{"formula": "gaseous PdF4", "case": "name: palladium tetrafluoride", "xc": "binary-encounter-Bethe (BEB) theory on G0W0 levels//ωB97X-D3(BJ)", "remark": "not checked against measurements", "electron-impact TICS at 15 eV [Å²]": 0.0895, "electron-impact TICS at 20 eV [Å²]": 1.48, "electron-impact TICS at 30 eV [Å²]": 4.40, "electron-impact TICS at 50 eV [Å²]": 7.51, "electron-impact TICS at 70 eV [Å²]": 8.83, "electron-impact TICS at 100 eV [Å²]": 9.48}
{"formula": "gaseous CoOF2", "case": "name: difluorooxocobalt", "xc": "binary-encounter-Bethe (BEB) theory on Hartree-Fock orbitals with an ωB97M-V threshold", "remark": "not checked against measurements; its ionization threshold is unsure", "electron-impact TICS at 15 eV [Å²]": 0.0265}